formula & space group & system & functional & remark & result \\
\hline
In4BAs3Sb2 & Cm & +2% biaxial strain in the (001) plane, other dimensions held & SG4 & - & energy relative to the unstrained cell 8.258 meV/atom; mean in-plane stress, positive in tension 2.415 GPa \\
OsReO6 & - & free-standing 2D crystal, +0.8% biaxial strain in its plane & PET-OMat-S (machine-learned potential) & - & energy relative to the unstrained cell 2.179 meV/atom; mean in-plane stress, positive in tension 2.393 N/m \\
BaTl2Se2O8 & R-3m & +3.6% shear strain between [0001] and [11-20] & r²SCAN & - & energy relative to the unstrained cell 0.982 meV/atom; shear stress 0.508 GPa \\
GeAs2Te4 & R-3m & +2% uniaxial strain along [11-20] & r2SCAN+rVV10 & - & energy relative to the unstrained cell 2.630 meV/atom; uniaxial stress, positive in tension 1.499 GPa \\
SnPtS4 & P-4m2 & +3% uniaxial strain along [001], other dimensions held & r²SCAN & - & energy relative to the unstrained cell 4.538 meV/atom; uniaxial stress, positive in tension 2.263 GPa \\
Ga2STe2 & Imm2 & +1.5% biaxial strain in the (100) plane, other dimensions held & PET-OMAD-S+D3(BJ) (machine-learned potential) & - & energy relative to the unstrained cell 3.295 meV/atom; mean in-plane stress, positive in tension 1.300 GPa \\
ordered Sn0.5Ge0.5 & Amm2 & -1% uniaxial strain along [100] & r²SCAN & doubtful & energy relative to the unstrained cell 0.471 meV/atom \\
Bi2CN2O2 & P-3m1 & -2.4% biaxial strain in the (10-10) plane & GGA-PBEsol & - & energy relative to the unstrained cell 8.936 meV/atom; mean in-plane stress, positive in tension -3.733 GPa \\